formula  space group  method  distance to the next valence band [eV]
RbH2AsO3Se  Cm  DFT-r2SCAN  0.00
Al2SnO5  Cmcm  DFT-r2SCAN  0.00
Pb3UO6  Pnma  DFT-r2SCAN  0.00
Pb2RhF7  P21/c  DFT-r2SCAN  0.00
CaSn3(P2O7)2  P2_1/c  DFT-r2SCAN  0.00
AgOCN (silver(I) cyanate)  P2_1/m  r2SCAN+rVV10  0.19
ErHO  F-43m  DFT-r2SCAN  2.41
Na2Zn2(C2O4)3·2H2O  P2_1/c  r2SCAN+rVV10  0.00